Calculated properties

We ran LAK on MgZnSSe in Pmm2 and found that its volume is 23.3 Å³ per atom.